DFT results

We ran rev-vdW-DF2 on AlH2(hfac) adsorbed on Al/Cu-terminated η2-CuAl(001) (axes b < c < a) (hfac: hexafluoroacetylacetonate) and found that its d_min(Al–Cu), adsorbate Al to surface Cu is 2.71 Å, its nearest-neighbour distance from adsorbate Al to surface Al is 2.84 Å, its d_min(H–Al), adsorbate H to surface Al is 1.67 Å, its d_min(O–Al), adsorbate O to surface Al is 1.84 Å, its d_min(C–Al), adsorbate C to surface Al is 2.21 Å and its longest intra-adsorbate Al-H bond length is 1.92 Å.